Task: estimate the PET-MAD-S 1.6 (machine-learned potential) result for In6Se7 (P21/m) (-0.75% (100) biaxial strain).
Answer: strain energy 0.619 meV/atom and average in-plane normal stress (+ tensile, − compressive) -0.512 GPa

Task: estimate the rev-vdW-DF2 result for WMo3S8 (Imm2) (-1% uniaxial strain along [001]).
Answer: strain energy 1.272 meV/atom and σ_uniaxial (tensile > 0) -2.169 GPa

Task: estimate the MACE-MPA-0 (machine-learned potential) result for ordered In0.25Ga0.5Al0.25Sb (Cm) (ε_[100] = +1%, uniaxial).
Answer: strain energy 0.736 meV/atom and σ_uniaxial (tensile > 0) 0.750 GPa

Task: estimate the r²SCAN result for antiperovskite Na3OCl (-2% (001) biaxial strain).
Answer: strain energy 4.344 meV/atom and average in-plane normal stress (+ tensile, − compressive) -2.045 GPa

Q: What does GFN1-xTB (tight binding) give for α-gallium oxide (R-3c) (ε_[0001] = +2%, uniaxial)?
A: The strain energy is 2.295 meV/atom and the σ_uniaxial (tensile > 0) is 3.542 GPa.

Q: What does PET-OMat-S (machine-learned potential) give for ordered PdSe0.75S1.25 (R3) (+1% (10-10) biaxial strain)?
A: The strain energy is 0.824 meV/atom and the average in-plane normal stress (+ tensile, − compressive) is 0.771 GPa.

Q: What does SevenNet-l3i5 (machine-learned potential) give for hafnium(IV) nitride (Hf3N4) (I-43d) (+1.6% (001) biaxial strain)?
A: The strain energy is 2.327 meV/atom and the average in-plane normal stress (+ tensile, − compressive) is 1.583 GPa.

Task: estimate the MACE-MPA-0 (machine-learned potential) result for ordered Ga0.5Al0.5Sb (Pmc21) (shear strain of +3.6% between the [100] and [010] directions).
Answer: strain energy 2.961 meV/atom and τ 0.880 GPa

Task: estimate the PBE+D3(BJ) result for ordered In0.5Ga0.5S0.125Se0.875 (P3m1) (+1.5% (0001) biaxial strain).
Answer: strain energy 3.036 meV/atom and average in-plane normal stress (+ tensile, − compressive) 1.304 GPa

Task: estimate the SevenNet-l3i5 (machine-learned potential) result for TiMo (Cmmm) (-0.8% uniaxial strain along [010]).
Answer: strain energy 0.422 meV/atom and σ_uniaxial (tensile > 0) -1.048 GPa

Q: What does PBEsol give for LiGaGe (P63mc) (+1% biaxial strain in the (0001) plane)?
A: The strain energy is 1.684 meV/atom and the average in-plane normal stress (+ tensile, − compressive) is 1.532 GPa.

Task: estimate the MACE-MPA-0+D3(BJ) (machine-learned potential) result for In3Ga2As5 (Cm) (-1% biaxial strain in the (100) plane).
Answer: strain energy 1.592 meV/atom and average in-plane normal stress (+ tensile, − compressive) -0.985 GPa

Task: estimate the PBEsol result for a 2D sheet of indium monosulfide (InS) (uniaxial strain of -1.2% parallel to the shortest primitive vector).
Answer: strain energy 0.846 meV/atom and in-plane uniaxial stress (+ tensile, − compressive) -0.701 N/m

Task: estimate the GFN1-xTB (tight binding) result for Ti3CN2 (P21/m) (-1% biaxial strain in the (001) plane).
Answer: strain energy 2.345 meV/atom and average in-plane normal stress (+ tensile, − compressive) -4.534 GPa

Task: estimate the PET-OMAD-S (machine-learned potential) result for ordered YIn0.5Ga0.5O3 (P-6m2) ((0001) in-plane biaxial strain of +3%, no out-of-plane cell relaxation).
Answer: strain energy 24.37 meV/atom and average in-plane normal stress (+ tensile, − compressive) 9.159 GPa

Q: What does GFN1-xTB (tight binding) give for In3GaN4 (Pm) (+3% shear strain between [001] and [010])?
A: The strain energy is 1.621 meV/atom and the τ is 1.078 GPa.

Q: What does CHGNet 0.3.0 (machine-learned potential) give for a 2D sheet of ordered MoSe1.75S0.25 (strained -1% along both in-plane axes)?
A: The strain energy is 3.105 meV/atom and the mean normal membrane stress (tension positive) is -1.530 N/m.

Task: estimate the PBE+D3(BJ) result for TaW2SnSe3S5 (P3m1) (+0.8% (0001) biaxial strain).
Answer: strain energy 1.468 meV/atom and average in-plane normal stress (+ tensile, − compressive) 1.482 GPa

Q: What does EAM (force field) give for Fe5Co2Pd2Ni (Amm2) (+2% uniaxial strain along [100], other dimensions held) (remark: doubtful: it relaxed to a cell whose proportions differ from the given one's by over 8%)?
A: The strain energy is 2.963 meV/atom and the σ_uniaxial (tensile > 0) is 3.830 GPa.

Task: estimate the PBE result for ordered KCl0.5Br0.5 (R-3m) (+2.25% (0001) biaxial strain).
Answer: strain energy 2.495 meV/atom and average in-plane normal stress (+ tensile, − compressive) 0.495 GPa

Task: estimate the PBE result for PdNi3GeSi3 (Pm) (-1.5% (100) biaxial strain) (remark: doubtful).
Answer: strain energy 4.247 meV/atom

Q: What does MACE-MPA-0+D3(BJ) (machine-learned potential) give for ordered Ge0.5Si0.5N (R3m) (+1% (0001) biaxial strain)?
A: The strain energy is 2.457 meV/atom and the average in-plane normal stress (+ tensile, − compressive) is 3.000 GPa.

Q: What does SevenNet-0 (machine-learned potential) give for ordered CrW0.5Mo0.5N2 (Pmm2) ((001) in-plane biaxial strain of +1.5%, no out-of-plane cell relaxation)?
A: The strain energy is 9.890 meV/atom and the average in-plane normal stress (+ tensile, − compressive) is 10.66 GPa.

Task: estimate the PBE result for zirconia (ZrO2) (P42/nmc) (-2.25% strain along the [110] axis, no transverse cell relaxation).
Answer: strain energy 8.322 meV/atom and σ_uniaxial (tensile > 0) -10.25 GPa